Calculated properties

According to r2SCAN, Rh₃AlBi₂(112̄2) in P6₃/mcm has a work function of 4.25 eV.
At the r2SCAN level, RuS₂ (ruthenium disulphide) in Pbca shows a density of 6.04 g/cm³, an energy above competing phases of 24 meV/atom and a cohesive energy of 4.75 eV/atom. In experiments on RuS2 (C2 type, Pa-3), the density is 6.14 g/cm³. In experiments on RuS2 (Pa-3), the cohesive energy is 4.88 eV per atom.
At the r2SCAN level, HfTaCN(011̄1) in P3̄m1 shows a surface energy of 2.49 J/m².
At the AMSET without the carriers' screening of phonons (r2SCAN's bands fitted to HSE06's, with spin-orbit coupling) level, AlSbTe in Pnma (temperature: 600, bands: hse06, carriers: electrons, doping: 19) shows a share of polar phonons in the pure crystal's scattering of electrons at 600 K of 62 %, a rate at which polar phonons scatter electrons in the pure crystal at 600 K of 44.7 per ps, a conductivity with 10¹⁹ electrons per cm³ at 600 K by AMSET of 63 S/cm and a Seebeck coefficient with 10¹⁹ electrons per cm³ at 600 K by AMSET of -427 μV/K.
At the PBEsol level, Ti₂RuRh in Fm3̄m shows a bulk modulus of 221 GPa.
At the r2SCAN level, Sc3AlO in Pm-3m shows a magnetic moment of 0.00 μB per atom.
According to r2SCAN, the (111) surface of HgAsP in P41212 (remark: may be polar) has a surface energy of 0.45 J/m².
According to PBEsol, Cu₃Ge₁₅O₂₆(001) in Pm has a surface energy of 0.42 J/m².
According to r2SCAN, LaHfSi₄C₂N₅ in Cmc2₁ has a volume of 11.6 Å³ per atom.
According to r2SCAN, Cs₂PtSn₁₂ in Fm3̄ has a volume of 46.3 Å³ per atom.
At the r2SCAN+rVV10 level, Ag3Ru4Te8SBr in Pmn21 shows a formation energy of -0.30 eV per atom.
At the r2SCAN+U level, MoBO₃ in R3̄c shows a lowest optical vibration at Γ of 224 cm⁻¹.
At the Boltzmann equation in PET-MAD, on a structure that the potential relaxed and DFT didn't level, BaLaCuTe3 in Pnma (temperature: 300) shows a mean lattice thermal conductivity at 300 K by the Boltzmann equation in a learned potential of 0.97 W/(m K), a lattice thermal conductivity in its best direction at 300 K by the Boltzmann equation in a learned potential of 1.53 W/(m K), a lattice thermal conductivity in its worst direction at 300 K by the Boltzmann equation in a learned potential of 0.60 W/(m K), a ratio of the best direction's lattice thermal conductivity to the worst's at 300 K by the Boltzmann equation in a learned potential of 2.55, a mean lattice thermal conductivity with one isotope of each element at 300 K by the Boltzmann equation in a learned potential of 0.97 W/(m K) and a mean width of the phonons, as a share of their frequency, at 300 K by the Boltzmann equation in a learned potential of 2.96 %.
At the r2SCAN level, Bi2SnS4 in Pnma shows a volume of 26.6 Å³ per atom.
According to AMSET without the carriers' screening of phonons (r2SCAN's bands fitted to HSE06's, with spin-orbit coupling), CuHg₂AlTe₄ in Pmn2₁ (temperature: 300, bands: hse06, carriers: electrons, doping: 19) has a Seebeck coefficient with 10¹⁹ electrons per cm³ at 300 K by AMSET of -61 μV/K, a peak power factor with electrons at 300 K by AMSET of 3.5 μW/(cm K²), a peak power factor with electrons at 300 K by AMSET along the best axis of 4.2 μW/(cm K²), a ratio of the best axis's peak power factor with electrons at 300 K by AMSET to the worst axis's at that doping of 1.3 and a peak figure of merit with electrons at 300 K for an assumed lattice of 0.10.
At the HSE06 level, Li₂BeSiS₄ in I4̄2m shows a calculated band gap of 3.67 eV.